Computed values

* lanthanum titanium nitride (LaTiN₂) [R3̄m]: PET-MAD-S 1.6 (machine-learned potential) lowest optical phonon frequency at Γ (imaginary shown as negative) 125.9 1/cm
* Rh3AsP [I212121], +2.4% biaxial strain in the (100) plane, other dimensions held: PET-OMat-S (machine-learned potential) lowest optical phonon frequency at Γ (imaginary shown as negative) -41.82 1/cm
* NbW₃ intermetallic [P4/mmm]: HISS lowest optical phonon frequency at Γ (imaginary shown as negative) 164.0 1/cm
* Ag2SiSe3 [Imm2]: SevenNet-l3i5 (machine-learned potential) lowest optical phonon frequency at Γ (imaginary shown as negative) 34.80 1/cm
* In₂Na₂Se₃Te [C2]: GGA-PBEsol lowest optical phonon frequency at Γ (imaginary shown as negative) 38.36 1/cm, average high-frequency dielectric constant 5.775, orientationally averaged refractive index in the long-wavelength limit 2.403
* CdZnSeTe [R3m], on the lattice of HgZnSeTe: PET-OMat-S (machine-learned potential) lowest optical phonon frequency at Γ (imaginary shown as negative) 36.75 1/cm
* Hf₅Pt₃ intermetallic [P4̄m2], +3% uniaxial strain along [001]: r2SCAN meta-GGA lowest optical phonon frequency at Γ (imaginary shown as negative) 56.89 1/cm
* scandium gallium aluminum nitride (ScGaAlN₃) [I4mm]: r2SCAN meta-GGA lowest optical phonon frequency at Γ (imaginary shown as negative) 121.6 1/cm
* cesium lithium platinum fluoride (CsLiPtF₆) [P312]: PET-OMAD-S (machine-learned potential) lowest optical phonon frequency at Γ (imaginary shown as negative) 47.33 1/cm
* BiSc3S2Te4 [R3m]: r2SCAN+D3(BJ) lowest optical phonon frequency at Γ (imaginary shown as negative) 17.49 1/cm
* Cu₃Al intermetallic [Imm2], on the lattice of Ag3Al: PET-OMat-S (machine-learned potential) lowest optical phonon frequency at Γ (imaginary shown as negative) 52.00 1/cm
* LiVCoAl intermetallic [F4̄3m], -2.4% biaxial strain in the (001) plane: GGA-PBEsol lowest optical phonon frequency at Γ (imaginary shown as negative) 242.1 1/cm